hybrid DFT (HSE06) run on Ti4RhCo intermetallic (P4/mmm, No. 123) finished: total magnetic moment per atom = 0.1 μB/atom
DFT (r2SCAN) run on Cr5MoGe2 (P-4m2) finished: density of states within about 0.4 eV of the Fermi energy = 0.715 states/eV per atom, mixing energy relative to Cr3Ge and Mo3Ge in the Pm-3n structure = 40.14 meV atom⁻¹
optB88-vdW run on strontium copper silicide SrCuSi3 (I4mm, No. 107), As incorporated on the Si sublattice (5-fold site), 1 in 27 finished: density of states within about 0.4 eV of the Fermi energy = 0.230 states/eV per atom
r²SCAN+SOC run on PtCuAl intermetallic, (110)-cut slab, about 8 Å thick, with Co for the outermost Cu finished: total magnetic moment per atom = 0.4 μB/atom
hybrid DFT (HSE06) run on MgZrRh intermetallic (Pnma, No. 62), (010)-oriented surface, 9.4 Å film finished: calculated band-gap energy = 0.0 eV
PET-MAD-S 1.6 (machine-learned potential) run on YAuCuIn intermetallic (F-43m, No. 216) finished: volume = 20 A^3/atom
r²SCAN+D3(BJ) run on Ga2Te2BrI (Cm, No. 8), neutral He at an interstitial site, 36-atom cell, from the pure elements finished: E_f = 0.2 eV
DFT (LDA) run on Rb2K2HgP2 (R-3m) finished: calculated largest spacing between adjacent energy levels near the Fermi level = 0.650 eV, calculated E_gap (HOMO-LUMO) = 0.650 eV
r²SCAN+rVV10 run on Nb6NiCu intermetallic (I4/mmm, No. 139), (100)-oriented surface, 9.3 Å film finished: surface energy σ = 2.5 J m-2
EAM (force field) run on Fe2CoPdNi2 intermetallic (C2/m, No. 12), (100)-oriented surface, 15.1 Å film finished: surface energy σ = 1.8 J m-2
r²SCAN+rVV10 run on hafnium vanadium oxide HfVO4 (C2/m, No. 12), (100)-oriented surface, 18.1 Å film (remark: doubtful: it includes the strain energy of another functional's geometry) finished: surface energy σ = 1.2 J m-2
DFT-PBEsol run on Cd3HgZn4S8 (Pm), Au substituting for Zn (site 1 of 4), 1 in 8 finished: substitution energy = 2.5 eV
DFT (LDA) run on manganese iridium nitride Mn2IrN (P-6m2, No. 187), (11-20)-oriented surface, 4.0 Å film finished: density of states within about 0.2 eV of the Fermi energy = 1.070 states/eV per atom, spin polarization near the Fermi level = -2.39 %, largest on-site spin moment = 3.377 Bohr magnetons
DFT-PBEsol run on titanium vanadium nitride TiVN (P2_1/c, No. 14), (001)-oriented surface, 8.6 Å film finished: E_vac − EF = 3.3 eV
PBEsol+DMFT run on silver tin chromium selenide AgSnCrSe3 (Cmcm, No. 63) finished: maximum long-time d-shell magnetic moment in the paramagnetic phase = 3.330 Bohr magnetons, maximum instantaneous local moment of a d shell = 3.538 Bohr magnetons
DFT-PBEsol run on Mg2CoZn3 intermetallic (R-3m, No. 166), neutral Zn antisite on the Mg site, 24-atom cell, from the pure elements (remark: doubtful) finished: E_f = 0.5 eV
hybrid DFT (HSE06) run on discandium carbide (P-3m1, No. 164), P incorporated on the C sublattice, 1 in 9 finished: density of states within about 0.4 eV of the Fermi energy = 0.589 states/eV per atom
DFT (LDA) run on WRh2Co intermetallic, (100)-cut slab, about 8 Å thick ({0001} on the underlying hexagonal axes) finished: calculated band-gap energy = 0.0 eV
DFT (r2SCAN) run on CrIn2TeO8 (Cmmm, No. 65), F incorporated on the O sublattice (next to 1 Cr), 1 in 16 finished: net magnetic moment of the simulation cell (spin only) = 5 Bohr magnetons, largest on-site spin moment = 2.477 Bohr magnetons
v2-sregTM run on calcium iridium aluminum silicide Ca3IrAl3Si2, (10-10)-cut slab, about 12 Å thick (on the ordered crystal's own axes) finished: density of states within about 0.2 eV of the Fermi energy = 0.596 states/eV per atom
HISS run on TiS (P63/mmc), Li substituting for Ti, 1 in 18 finished: density of states within about 0.4 eV of the Fermi energy = 0.464 states/eV per atom
r²SCAN+D3(BJ)-ATM run on Nb2CN (P-6m2), As substituting for N (site 2 of 2), 1 in 12 finished: density of states within about 0.4 eV of the Fermi energy = 0.483 states/eV per atom
r²SCAN+rVV10 run on zirconium tin molybdenum selenide ZrSnMoSe6 (P-31c, No. 163) (remark: doubtful: it includes the strain energy of another functional's geometry) finished: mixing energy relative to ZrSn2Se6 and ZrMo2Se6 in the P-31c structure = 29.61 meV atom⁻¹
DFT (r2SCAN) run on scandium nickel phosphide ScNi8P2 (C2/m, No. 12), (001)-oriented surface, 20.2 Å film finished: E_vac − EF = 4.6 eV
DFT (r2SCAN) run on tantalum sulfide Ta3S4 (P6_3/m, No. 176), (0001)-oriented surface, 6.6 Å film finished: surface energy σ = 1.1 J m-2
DFT (r2SCAN) run on Pb2Mg2TeSSe2 (P-1, No. 2) (remark: doubtful) finished: electron effective mass = 0.38 m₀
DFT (r2SCAN) run on MoW3GeSi7 (Imm2, No. 44), neutral Ge antisite on the Si site (site 2 of 5), 36-atom cell finished: mean radial shift ⟨Δr⟩ of the defect's first neighbours (negative if inward) = 0.025 angstrom, largest host-atom relaxation distance = 0.031 angstrom
hybrid DFT (HSE06) run on La5Zn2Sn (I4/mcm) finished: density of states within about 0.4 eV of the Fermi energy = 0.898 states/eV per atom
r²SCAN+SOC run on AlB2-type molybdenum diboride, N incorporated on the B sublattice, 1 in 16 finished: density of states within about 0.4 eV of the Fermi energy = 0.352 states/eV per atom
DFT-PBEsol run on chromium cobalt phosphide CrCoP (Pnma, No. 62) finished: density of states within about 0.4 eV of the Fermi energy = 1.028 states/eV per atom, spin polarization near the Fermi level = 21.00 %, largest on-site spin moment = 1.133 Bohr magnetons
HSE12 run on CoPt3 (Pm-3m) finished: density of states within about 0.4 eV of the Fermi energy = 0.471 states/eV per atom, spin polarization near the Fermi level = 1.88 %, largest on-site spin moment = 2.512 Bohr magnetons; vs experiment: ordered moment 1.64 μB (L1_2 ordered, for Co, bulk, chemically ordered, polarized neutron scattering)
DFT (LDA) run on Si5C (P-3m1, No. 164), neutral Si vacancy (site 2 of 5), 36-atom cell, Si-rich (remark: doubtful: it includes the strain energy of another functional's geometry) finished: E_f = 2.1 eV